Computed values

[HSE06 ΔSCF on r²SCAN+rVV10 geometries] clean monoclinic ZrO2(-111) slab, surface Zr atom (bonded to 6 O, and to O of the adsorbate; 1.1 Å below the adsorbate-free surface's top heavy atom; one of 3 alike) beside reacted Ti(OiPr)4 (split into C9H21O3Ti (on O and Zr) and C3H7O (on Zr)), adsorbed at an areal density of 0.56/nm² (remark: its lab check passed, but had no case like this; its calibration, in a metal, may not carry over; other products may be lower; less sure for a transition metal in a compound): core-level Zr 3d5/2 binding energy (from the vacuum level of the adsorbate-free surface, calibrated to one measured line) = 186.73 eV